DFT (r2SCAN) predicts that ordered In<sub>0.6</sub>Ga<sub>0.4</sub>As<sub>0.4</sub>Sb<sub>0.6</sub> (space group R3m) has a lattice constant a of 4.393 Å, a lattice constant c of 53.82 Å, a density of 5.534 g/cm³, a mean distance to the nearest neighbour of 2.619 Å and a shortest distance between two atoms of 2.460 Å.
DFT (PBEsol) gives a substitutional Cd impurity at the Ga site in intermetallic LaCo<sub>4</sub>Ga (space group P-6m2) (1 in 6) a lattice constant a of 5.130 Å, a lattice constant c of 3.840 Å, a mean distance from the doped site to its 6 nearest neighbours of 2.546 Å and a change in volume per atom of 1.385 %.
DFT (PBEsol) predicts that a substitutional As impurity at the P site in Fe<sub>2</sub>LaPN (space group Cmcm) (1 in 6) (remark: doubtful) has a lattice constant a of 3.751 Å, a lattice constant b of 10.55 Å, a lattice constant c of 6.735 Å, a mean distance from the doped site to its 6 nearest neighbours of 2.427 Å and a change in volume per atom of 1.865 %.
DFT (r2SCAN) gives Cu substituting for Zn (next to 4 Te) in HgZnSeTe (space group P-4m2) (1 in 8) a lattice constant a of 4.290 Å, a lattice constant c of 12.39 Å, a mean distance from the doped site to its 4 nearest neighbours of 2.548 Å and a change in volume per atom of -1.002 %.
r²SCAN+rVV10 gives a substitutional Cu impurity at the W site in 2H-WSe<sub>2</sub> (1 in 8) a lattice constant a of 3.337 Å, a lattice constant c of 13.12 Å, a mean distance from the doped site to its 6 nearest neighbours of 2.523 Å and a change in volume per atom of 1.476 %.
DFT (r2SCAN) gives Fe substituting for Al in ScAl2N3 (space group I-4m2) (1 in 10) a lattice constant a of 3.211 Å, a lattice constant c of 13.69 Å, a mean distance from the doped site to its 4 nearest neighbours of 1.979 Å and a change in volume per atom of 0.610 %.
DFT (PBEsol) gives a (110)-oriented slab of La<sub>2</sub>AuGe (lanthanum gold germanide) (about 10 Å thick (on the ordered crystal's own axes)) a lattice constant a of 5.254 Å, a lattice constant b of 7.431 Å, a mean distance to the nearest neighbour of 3.073 Å and a height between the outermost atoms of 8.015 Å.
DFT (r2SCAN) predicts that Y substituting for Sc (5-fold site) in Sc8Ru2Al (space group Cm) (1 in 24) has a lattice constant a of 8.073 Å, a lattice constant b of 14.77 Å, a lattice constant c of 4.875 Å, a mean distance from the doped site to its 5 nearest neighbours of 3.085 Å and a change in volume per atom of 0.932 %.
r²SCAN+D3(BJ) predicts that ordered Sn<sub>0.5</sub>Ge<sub>0.5</sub>S<sub>0.25</sub>Se<sub>1.75</sub> (space group Pm) has a lattice constant a of 6.402 Å, a lattice constant b of 3.694 Å and a lattice constant c of 12.27 Å.
DFT (PBEsol) predicts that a substitutional In impurity at the Ga site (site 2 of 3) in intermetallic U<sub>2</sub>RuGa<sub>8</sub> (space group P4/mmm) (3.12% In) (remark: not the ground state) has a lattice constant a of 4.268 Å, a lattice constant c of 10.87 Å, a mean distance from the doped site to its 12 nearest neighbours of 3.025 Å and a change in volume per atom of 0.835 %.
DFT (r2SCAN) gives Cd substituting for Au (next to 3 Au) in La2Au3Cu (space group Pmm2) (1 in 12) a lattice constant a of 3.808 Å, a lattice constant b of 4.582 Å, a lattice constant c of 8.129 Å, a mean distance from the doped site to its 3 nearest neighbours of 2.746 Å and a change in volume per atom of 0.495 %.
DFT (r2SCAN) predicts that a substitutional Zn impurity at the In site in ordered PdIn<sub>0.75</sub>Al<sub>0.25</sub> (space group R3) (1 in 12) has a lattice constant a of 7.324 Å, a lattice constant c of 8.687 Å, a mean distance from the doped site to its 13 nearest neighbours of 2.902 Å and a change in volume per atom of -1.260 %.